DFT results

Crystal & System & Theory & Remark & Free-surface segregation energy from its most stable form, which pushes one Co off its site into an interstice, in bulk CoSi2 (negative if bound) (solute on the graphene fracture surface) [eV] \\
\hline
interstitial F at the coincidence interface of Si-terminated CoSi2(111) with two sheets of graphene & one solute atom per 1.10 nm², matched at 3:7 surface cells, rotated by 10.9°, graphene strained by 0.1% and 0.1% & r²SCAN+rVV10 & not checked against measurements; an idealized interface, with no sites tried inside the graphene & 0.18 \\